Computed values

Crystal & Space group & Case & Functional & Remark & Result \\
\hline
tetragonal Cu$_{2}$MnSiS$_{4}$ & I$\bar{4}$2m & neutral vacancy on the manganese sublattice (V$_{\mathrm{Mn}}$), 32 atoms per supercell & r²SCAN+rVV10 & - & net spin moment of the cell 13 μB; largest spin moment on one atom 4.308 μB \\
orthorhombic LuPd$_{2}$Si & Pnma & (100) slab, 10.7 Å thick film & EV93 & - & density of states within about 0.2 eV of the Fermi level 0.516 states/eV per atom \\
monoclinic Sn$_{2}$Ge$_{2}$STe$_{3}$ & Cm & - & PBEsol & - & onset of strong absorption (10 per μm) 0.760 eV; reflectance at 589 nm 73.61 %; refractive index at 589 nm 3.824; extinction coefficient at 589 nm 5.889; refractive index at 193 nm 1.044; extinction coefficient at 193 nm 1.952 \\
monoclinic Fe$_{3}$Pt$_{2}$Pd & P2/m & (001) slab, 13.0 Å thick film & r2SCAN & doubtful: it includes the strain energy of another functional's geometry & surface energy 1.82 J/m² \\
Fe2Pd8Ag & - & (100) film, about 13 Å thick (on the ordered crystal's own axes), with Mn for the outermost Fe & HSE06 & - & work function 4.19 eV \\
Zr2TaMoC4 & P1 & Ti substituting for Ta, 1 in 4 & HSE06 & doubtful: the cell isn't fully relaxed & density of states within about 0.4 eV of the Fermi level 0.236 states/eV per atom \\
Ag$_{4}$Al$_{3}$ & - & slab model of the (100) surface, ~11 Å slab cut parallel to {211} of the cubic parent structure, with Hg occupying the outermost Ag sites & HSE12s & doubtful & density of states within about 0.2 eV of the Fermi level 0.260 states/eV per atom \\
hexagonal BaPd$_{2}$Al$_{9}$ & P6/mmm & platinum dopant on a palladium site (Pt$_{\mathrm{Pd}}$), 1 out of 4 & PET-OMat-S (machine-learned potential) & - & substitution energy -0.73 eV \\
ScZr2Fe & Pnma & W substituting for Sc, 25% W & AM05 & - & density of states within about 0.4 eV of the Fermi level 1.142 states/eV per atom \\
tetragonal MoNi$_{2}$Al & P4/mmm & (110) slab, 7.6 Å thick film & LDA & - & work function 4.77 eV \\
tetragonal LaCuNiGe$_{2}$ & I$\bar{4}$m2 & (100) slab, 4.2 Å thick film & SG4 & - & work function 3.63 eV \\
hexagonal Sc$_{3}$RhAl$_{3}$Sn$_{2}$ & P$\bar{6}$2m & (10$\bar{1}$0) slab, 12.0 Å thick film & r2SCAN & - & density of states within about 0.2 eV of the Fermi level 0.449 states/eV per atom \\
hexagonal Sc$_{2}$AsTe & P6$_{3}$/mmc & (11$\bar{2}$0) slab, 3.9 Å thick film & r2SCAN & - & theoretical band gap 0.00 eV \\
wolframite-type ScNbO4 & P2/c & Si substituting for O (next to 2 Nb and 1 Sc), 6.25% Si & HSE06 & - & lattice constant a 4.724 Å; lattice constant b 5.968 Å; lattice constant c 5.260 Å; mean distance from the doped site to its 3 nearest neighbours 2.271 Å; change in volume per atom 6.407 % \\
orthorhombic SnSi$_{3}$CGe$_{3}$ & Pmm2 & nitrogen dopant on a carbon site (N$_{\mathrm{C}}$), 1 out of 4 & PET-MAD-S 1.6 (machine-learned potential) & - & substitution energy -1.52 eV \\
trigonal CrTiHfN$_{3}$ & P3m1 & - & r2SCAN & not the ground state; doubtful: it includes the strain energy of another functional's geometry & formation energy -1.54 eV per atom \\